First-principles data

CSi7Sn2 [R3m, rhombohedral]
functional: DFT (PBEsol)
density of states within about 0.2 eV of the Fermi level: 0.119 states/eV per atom
shear modulus (Hill average): 48.41 GPa
Young's modulus (Hill average): 122.3 GPa
elastic constant C11: 153.4 GPa
elastic constant C12: 49.20 GPa
elastic constant C13: 46.76 GPa

As4Ni4Ti3 [I-42m, tetragonal]
functional: HSE06 hybrid DFT
calculated widest gap near the Fermi level: 1.111 eV
calculated gap between filled and empty levels: 1.111 eV

Ag2Se3Sn(010) slab [Imm2, orthorhombic], slab thickness = 6.3 Å
functional: HSE06 hybrid DFT
remark: doubtful: it includes the strain energy of another functional's geometry
surface energy: 0.16 J/m²

AgHfNb [P4/nmm, tetragonal]
functional: DFT (PBEsol)
bulk modulus: 145 GPa

Ga2LaPt, (001)-oriented film, approximately 9 Å thick, indexed in the ordered unit cell, with Al on the outermost Ga sites
functional: HSE06 hybrid DFT
work function: 3.97 eV

L21 AlMnRh2
functional: AM05
density of states within about 0.4 eV of the Fermi level: 0.589 states/eV per atom
spin polarisation near the Fermi level: 78.51 %
largest spin moment on one atom: 3.335 μB

AsBa2GaSn(010) slab [P21/m, monoclinic], slab thickness = 9.2 Å
functional: HSE06 hybrid DFT
calculated smallest direct gap: 0.338 eV

Fe14GaGe [Cmmm, orthorhombic], Va(Fe)^{0} (site 1 of 6), calculated in a cell of 32 atoms
functional: r2SCAN+rVV10
density of states within about 0.4 eV of the Fermi level: 0.597 states/eV per atom
spin polarisation near the Fermi level: -41.44 %
net spin moment of the cell: 70.67 μB
largest spin moment on one atom: 2.948 μB